DFT results

Formula	Symmetry	System	Functional	Remark	CBM effective mass [m_e]
La4N3HF2	Pm, No. 6	-	DFT-PBEsol	-	1.07
Cs4Ag2SbBi	Amm2, No. 38	-	DFT (LDA)	-	0.20
BaSrOI2	Ima2, No. 46	-	PBE+D3	-	0.33
Pb6Se2STe3	Cm	-	DFT-PBEsol	doubtful	0.12
CdSnS2	R3m, No. 160	-	PBE+D3(BJ)	-	0.57
Cs2NbSbO6	Fm-3m, No. 225	-	DFT-r2SCAN	-	0.32
B6P5N	P31m, No. 157	-	DFT (LDA)	-	0.34
yttrium zirconate	Fd-3m, No. 227	-	DFT-PBE	-	0.73
Rb4SrMgZn2F12	I4/mmm, No. 139	-	revPBE+D3(BJ)	-	0.57
WSSe	P-3m1, No. 164	freestanding sheet, layer count 3	PBE+D3(BJ)	-	0.56
InGa3As4	P-43m, No. 215	-	r2SCAN+D3(BJ)-ATM	-	0.04
Y2ScAlGa4N8	C2/m	-	DFT-PBEsol	-	0.50
PtS2	P-3m1	sheet, 1 layer	DFT-PBEsol	-	0.38
ScGaO3	C2/m	-	DFT-PBE	-	0.45
WMoSe4	Pmma	sheet, 3 layers	DFT-r2SCAN	-	0.69
Mg2ZnCd5O8	Pm, No. 6	-	DFT-r2SCAN	-	0.17
WMoSe2Te2	-	freestanding sheet	GLLB-SC	-	0.44
bismuth telluride	R-3m, No. 166	freestanding sheet, layer count 3	DFT (LDA)	-	0.08
B-tantalum pentoxide	C2/c, No. 15	-	DFT-r2SCAN	-	2.89
GaAl3O6	Cm, No. 8	-	DFT-PBE	-	0.36
molybdenum trioxide-II	P21/m, No. 11	-	DFT-r2SCAN	-	1.07
Ag4AlIn3Te8	C2, No. 5	-	RPBE	-	0.06
W2MoO9	P-3m1, No. 164	-	DFT-PBEsol	doubtful: the gap is so narrow that the bands may be inverted	0.22
barium disulfide	C2/c, No. 15	-	DFT-PBE	-	0.37